Within PBEsol, YScSb2 [P-3m1] is found to have a bulk modulus K of 68 GPa. Pt3Cu2(10-10) surface [P-3m1] (4.7 Å thick film) was studied in MEAM (force field), where its surface formation energy equals 1.9 J/m². Within HSE06, Ta3In2Se6(10-11) surface [R32] (10.1 Å thick film) is found to have a calculated energy band gap of 0.0 eV. Within PBEsol, Hf2NiAg3 [P4mm] is found to have a length of lattice vector a of 3.412 Å, a c-axis lattice parameter of 8.701 Å, a density of 12.12 g/cm^3, an average distance from each atom to its closest neighbor of 2.748 Å and a smallest interatomic separation of 2.666 Å. Within PBEsol, a (110) thin film of Pb3SnSe4 (≈12-Å-thick layer, film plane {100} in the underlying cubic frame, outermost Sn exchanged for Ge) is found to have an average distance from each atom to its closest neighbor of 2.809 Å, a z_max − z_min of the atomic positions of 9.081 Å and a nearest-neighbour distance from a substitution site to the rest of the slab of 2.535 Å. PbB2Se4(1 0 0) surface [I422] (11.1 Å thick film) was studied in TASK, where its electron affinity (EA) equals 3.2 eV. Ca4O3F2 [C2/m] was studied in PBEsol (remark: without LO-TO splitting), where its maximum zone-center phonon frequency (no LO-TO splitting) equals 466 cm-1. Within PBEsol, Fe6Co5Ni [P-3m1] is found to have a calculated energy band gap of 0.0 eV.